Calculated properties

| Compound | Symmetry | measured | Functional | Remark | net spin moment [Bohr magnetons per atom] |
|---|---|---|---|---|---|
| Ba2Mn2CP2 | C2/m | - | r2SCAN | - | 0.00 |
| RbLuHfO4 | Pmma | - | HSEsol | - | 0.00 |
| ReTcO5Cl | P4/nmm | - | r2SCAN+rVV10 | - | 0.00 |
| Fe5O8 | C2 | - | r2SCAN | - | 0.00 |
| TiVCo2 | P3m1 | - | PBEsol | - | 0.00 |
| KI (potassium iodide) | Fd-3m | - | PBE | - | 0.00 |
| CaEu(CO3)2 | R-3 | - | r2SCAN | the magnetic order is undecided | 0.70 |
| LiBiPd2O4 | P4/nmm | - | PBE | - | 0.00 |
| CaMnO2Cl | Cmcm | - | r2SCAN+U | - | 0.00 |
| Mn2NiAuSb2 | P3m1 | - | r2SCAN | the magnetic order is undecided | 0.00 |
| spinel tricobalt tetraselenide | - | - | r2SCAN | the magnetic order is undecided | 0.00 |
| CaAgBi | P63mc | - | HSE06+D3 | - | 0.00 |
| ZnAlSbTe | Pmc21 | - | r2SCAN+rVV10 | - | 0.00 |
| EuSe3 | P-421m | - | r2SCAN+rVV10 | the magnetic order is undecided | 1.75 |
| Ir3Ge7 | Im-3m | - | PBE | - | 0.00 |
| MgTi3N | Pm-3m | - | PBE | - | 0.00 |
| Os4Be2Si3 | Amm2 | - | r2SCAN | - | 0.00 |
| CuCoTiO4 | Imma | - | r2SCAN | - | 0.00 |
| KMnCl3 | P63/mmc | - | r2SCAN+U+rVV10 | - | 0.00 |
| CaPrMn2O6 | P21/m | Pr0.5Ca0.5MnO3 (alloy, perovskite, Pnma): saturation moment per atom 0.68 μB (single crystal, in a saturating field, 1.4 K, field-induced ferromagnetic phase above 25 T, extrapolated to zero field; ground state antiferromagnetic, pulsed-field induction magnetization) | r2SCAN | 4f moments left out | 0.70 |
| Sc(SO4)Cl | P4/nmm | - | r2SCAN+rVV10 | - | 0.00 |
| LaIr3Si2 | P6/mmm | - | r2SCAN | - | 0.00 |
| RbKPbBr4 | Imma | - | r2SCAN | - | 0.00 |
| AcNbO4 | Cmc21 | - | PBE0 | - | 0.00 |
| LaBiCu2S4 | P21 | - | PBE | - | 0.00 |
| LiFeSiO4 | Pna21 | - | r2SCAN+U | - | 0.00 |
| pyrite-type platinum diphosphide | - | - | HSEsol | - | 0.00 |
| Rb2HgSnTe4 | I-42m | - | HSEsol | - | 0.00 |
| Mn2Os(CN)6 | P-31m | - | r2SCAN | - | 0.00 |
| SrGe2 (strontium digermanide) | P6/mmm | - | r2SCAN | - | 0.00 |
| CuScSe2 | P3m1 | - | r2SCAN+rVV10 | - | 0.00 |
| BaMgTiO4 | P63 | - | r2SCAN | - | 0.00 |